DFT results

At the r²SCAN level, CFeSc2Sn (P4/mmm, no. 123) shows a ρ × λ (worst axis) of 31.7 ×10⁻¹⁶ Ω m².

According to r²SCAN, Hf2GaAs3 (P-4m2) has a ρ × λ (worst axis) of 58.5 ×10⁻¹⁶ Ω m².

According to r²SCAN, Au5La4Y (P4/mmm, no. 123) has a ρ × λ (worst axis) of 21.4 ×10⁻¹⁶ Ω m².

At the r²SCAN level, BIrRh2Sc (P4/mmm, no. 123) shows a ρ × λ (worst axis) of 13.5 ×10⁻¹⁶ Ω m².

According to r²SCAN, Al4CuPd5 (P4/mmm, no. 123) has a ρ × λ (worst axis) of 13.0 ×10⁻¹⁶ Ω m².

At the r²SCAN level, LaCu6In6 (Immm) shows a ρ × λ (worst axis) of 21.2 ×10⁻¹⁶ Ω m².

At the r²SCAN level, MAX-phase CGaMn2 shows a ρ × λ (worst axis) of 25.5 ×10⁻¹⁶ Ω m².

At the r²SCAN level, Ag2Sc3Sn (Cmmm, no. 65) shows a ρ × λ (worst axis) of 13.9 ×10⁻¹⁶ Ω m².

At the r²SCAN level, Fe3Ni (P2/m) shows a ρ × λ (worst axis) of 11.3 ×10⁻¹⁶ Ω m² and a current spin polarisation P of 64 %.

According to r²SCAN, Sc8Te (I4/mmm, no. 139) has a ρ × λ (worst axis) of 33.7 ×10⁻¹⁶ Ω m² and a current spin polarisation P of -26 %.

According to r²SCAN, GeIrLa (I41md, no. 109) has a ρ × λ (worst axis) of 44.4 ×10⁻¹⁶ Ω m².

At the r²SCAN level, C3Cr2Mn4Zn3 (C2/c, no. 15) shows a ρ × λ (worst axis) of 127 ×10⁻¹⁶ Ω m².

At the r²SCAN level, C2InMn4Sn (P-6m2, no. 187) shows a ρ × λ (worst axis) of 90.4 ×10⁻¹⁶ Ω m².

At the r²SCAN level, AgMg4 (I4/mmm, no. 139) shows a ρ × λ (worst axis) of 11.7 ×10⁻¹⁶ Ω m².

According to r²SCAN, SrLa3In4 (P4/mmm) has a ρ × λ (worst axis) of 24.6 ×10⁻¹⁶ Ω m².

At the r²SCAN level, Ca6Mg5Zn (Cmmm) shows a ρ × λ (worst axis) of 13.9 ×10⁻¹⁶ Ω m².

At the r²SCAN level, CuSn2 (Pnma, no. 62) shows a ρ × λ (worst axis) of 14.0 ×10⁻¹⁶ Ω m².

At the r²SCAN level, Zr4W3 (P6/mmm) shows a ρ × λ (worst axis) of 14.7 ×10⁻¹⁶ Ω m².

According to r²SCAN, Sc4Y3 (Immm, no. 71) has a ρ × λ (worst axis) of 51.6 ×10⁻¹⁶ Ω m².

At the r²SCAN level, Ca3Pd7P2 (Cmmm) shows a ρ × λ (worst axis) of 19.3 ×10⁻¹⁶ Ω m².

According to r²SCAN+rVV10, InSe5Y6 (C2/m, no. 12) has a ρ × λ (worst axis) of 22.3 ×10⁻¹⁶ Ω m².

According to r²SCAN, Fe2Si3Y (Cmcm, no. 63) has a ρ × λ (worst axis) of 26.7 ×10⁻¹⁶ Ω m².

At the r²SCAN level, PSb2Ti4 (Pbam, no. 55) shows a ρ × λ (worst axis) of 38.4 ×10⁻¹⁶ Ω m².

At the r²SCAN level, Mg3Zn (Cmcm) shows a ρ × λ (worst axis) of 13.9 ×10⁻¹⁶ Ω m².

At the r²SCAN level, Ag2Au4Zn3 (C2/m, no. 12) shows a ρ × λ (worst axis) of 12.6 ×10⁻¹⁶ Ω m².

At the r²SCAN level, Al9Ni3Y2 (C2/c, no. 15) shows a ρ × λ (worst axis) of 38.9 ×10⁻¹⁶ Ω m².

According to r²SCAN, InMg8Pt2 (C2/m, no. 12) has a ρ × λ (worst axis) of 22.0 ×10⁻¹⁶ Ω m².

According to r²SCAN+rVV10, BaAuSb (I41md) has a ρ × λ (worst axis) of 727 ×10⁻¹⁶ Ω m².

At the r²SCAN level, GaNiSc (Pnma, no. 62) shows a ρ × λ (worst axis) of 24.3 ×10⁻¹⁶ Ω m².

At the r²SCAN level, Co2Nb2Ni (Immm, no. 71) shows a ρ × λ (worst axis) of 17.7 ×10⁻¹⁶ Ω m².

According to r²SCAN, VRu3Ga2 (P4/mmm) has a ρ × λ (worst axis) of 18.4 ×10⁻¹⁶ Ω m².

At the r²SCAN level, TbFeGe2 (P21/m) shows a ρ × λ (worst axis) of 48.6 ×10⁻¹⁶ Ω m².